A surface Ru atom (bonded to 6 Al and 4 Ru, and to W and Cl of the adsorbate; 0.2 Å above the adsorbate-free surface's top heavy atom; one of 2 alike) beside reacted WCl6 (split into Cl4W (on Al and Ru) and 2 × Cl (on Al and Ru)) on clean RuAl(110) slab (coverage 1.00 × 10¹⁴ cm⁻²) was studied in r²SCAN on r²SCAN+rVV10 geometries (remark: other products may be lower), where its Bader charge of Ru (ground state) equals -1.43 e and its Bader charge of Ru (with the core hole, counting its charge) equals -1.36 e. A surface Ru atom (bonded to 9 Ru, and to C of the adsorbate; level with the adsorbate-free surface's top heavy atom; one of 3 alike) beside reacted ZnMe2 (split into CH3Zn (on Ru) and CH3 (on Ru)) on bare Ru(0001) (coverage 0.99 per nm²) was studied in r²SCAN on r²SCAN+rVV10 geometries (remark: other products may be lower), where its Bader charge of Ru (ground state) equals 0.07 e and its Bader charge of Ru (with the core hole, counting its charge) equals -0.22 e.